DFT results

r2SCAN run on chalcopyrite silver aluminium sulfide finished: thermal expansion contribution to the band gap temperature coefficient at 300 K = -0.04 meV/K, band gap shift due to zero-point lattice expansion = -22 meV, thermal expansion contribution to the band gap renormalization at 300 K (including zero-point expansion) = -25 meV
r2SCAN run on HfZr3O8 [P1, no. 1] finished: temperature derivative of the energy gap at 300 K = -0.67 meV/K, zero-point motion correction to the bandgap = -524 meV, ΔEg at 300 K relative to the static-lattice gap = -626 meV, temperature-induced bandgap shift from 0 K to 300 K = -102 meV, ⟨ε∞⟩ = 5.00
r2SCAN run on ilmenite-type zinc metagermanate finished: thermal expansion contribution to the band gap temperature coefficient at 300 K = -0.20 meV/K, band gap shift due to zero-point lattice expansion = -66 meV, thermal expansion contribution to the band gap renormalization at 300 K (including zero-point expansion) = -101 meV
r2SCAN run on Al5P3Se3 [Pmm2, no. 25] finished: thermal expansion contribution to the band gap temperature coefficient at 300 K = 0.02 meV/K, band gap shift due to zero-point lattice expansion = 8 meV, thermal expansion contribution to the band gap renormalization at 300 K (including zero-point expansion) = 11 meV
r2SCAN run on Ba(PF6)F [P-1, no. 2] finished: (∂Eg/∂T)_V at 300 K = -2.24 meV/K, fixed-lattice el-ph contribution to ΔEg(ZPR) = -875 meV, phonon-induced band gap shift at 300 K (fixed lattice, including zero-point motion) = -1351 meV
r2SCAN run on In7AlAs8 [F-43m, no. 216] finished: temperature derivative of the energy gap at 300 K = -0.27 meV/K, zero-point motion correction to the bandgap = -46 meV, ΔEg at 300 K relative to the static-lattice gap = -102 meV, temperature-induced bandgap shift from 0 K to 300 K = -56 meV, ⟨ε∞⟩ = 12.00
r2SCAN run on strontium magnesium tungstate [I4/m, no. 87] finished: temperature derivative of the energy gap at 300 K = -0.66 meV/K, zero-point motion correction to the bandgap = -553 meV, ΔEg at 300 K relative to the static-lattice gap = -660 meV, temperature-induced bandgap shift from 0 K to 300 K = -107 meV, ⟨ε∞⟩ = 4.10
r2SCAN run on MgZnSe2 [Pmc21, no. 26] finished: temperature derivative of the energy gap at 300 K = -0.66 meV/K, zero-point motion correction to the bandgap = -121 meV, ΔEg at 300 K relative to the static-lattice gap = -261 meV, temperature-induced bandgap shift from 0 K to 300 K = -140 meV, ⟨ε∞⟩ = 5.20